Computed values

* cubic ScAl [Pm$\bar{3}$m, #221], vacancy-assisted manganese migration, substitutional on the Al site, paired with V_Al: optB86b-vdW on r2SCAN geometries (remark: not checked against measurements) binding energy of the solute–vacancy pair (positive values mean binding) -0.04 eV
* orthorhombic iridium monosilicide (IrSi) [Pnma, #62], vacancy-assisted rhodium migration, from Rh_Si plus V_Si, ground-state pair has Rh moved to the Ir sublattice, lattice parameters b < a < c: optB86b-vdW on r2SCAN geometries (remark: not checked against measurements; the host rearranges differently round the pair and the lone vacancy) binding energy of the solute–vacancy pair (positive values mean binding) 0.60 eV
* hexagonal hafnium diboride (HfB$_2$) [P6/mmm, #191], vacancy-assisted molybdenum migration, substitutional on the Hf site, paired with V_Hf: RPBE on r2SCAN geometries (remark: not checked against measurements; may not be converged with the cell's size) binding energy of the solute–vacancy pair (positive values mean binding) 0.55 eV
* cubic ruthenium monosilicide (RuSi) [Pm$\bar{3}$m, #221], vacancy-assisted tungsten migration, substitutional on the Si site, paired with V_Si: PBEsol on r2SCAN geometries (remark: not checked against measurements; may not be converged with the cell's size) binding energy of the solute–vacancy pair (positive values mean binding) 0.50 eV